Fm-3m Pt(100) on Pm-3m SrTiO3(100) | r2SCAN+rVV10 with HSE06 band edges (remark: this method failed a lab check: a barrier's change between two metals on one substrate) | n-type barrier height: 0.591 eV | p-type barrier height: 2.74 eV; vs experiment: Pt on SrTiO3: Schottky barrier for electrons 0.1 eV (n-type, in hydrogen atmosphere)
I4/mcm Ta2Ni(101) on Fm-3m CaS(100) | r2SCAN+rVV10 with HSE06 band edges (remark: this method failed a lab check: a barrier's change between two metals on one substrate) | n-type barrier height: 0.421 eV | p-type barrier height: 2.97 eV